Calculated properties

Formula & Space group & Case & Method & Result \\
\hline
Ba$_{2}$Nb$_{5}$O$_{9}$ & P4/mmm & +2% biaxial strain in the (001) plane & r2SCAN+SOC & DOS near E$_{F}$ (about ±0.4 eV) 0.186 states/eV per atom; strain energy per atom 13.75 meV/atom; average in-plane stress (tensile positive) 7.891 GPa \\
ordered Ta$_{0.5}$Nb$_{0.5}$W & Pmmm & +3% biaxial strain in the (001) plane & r²SCAN & lattice parameter a 3.326 Å; lattice parameter b 4.685 Å; cell parameter along the c axis 4.427 Å; density ρ 15.45 g cm⁻³; mean distance to the closest neighbouring atom 2.768 Å; shortest W–neighbor distance in the first coordination shell 2.768 Å \\
MnCo$_{4}$Ni$_{4}$ & I4/mmm & - & MACE-MPA-0 (machine-learned potential) & polycrystalline shear modulus in the Voigt-Reuss-Hill approximation 93.37 GPa; Young's modulus E in the Hill approximation 238.5 GPa; elastic constant C$_{11}$ 326.9 GPa; elastic constant C$_{12}$ 69.51 GPa; elastic constant C$_{13}$ 138.6 GPa; elastic constant C$_{33}$ 258.1 GPa \\
C16H11ISe & P1 & - & r2SCAN+D4 & ΔH$_{f}$ 0.01 eV atom⁻¹ \\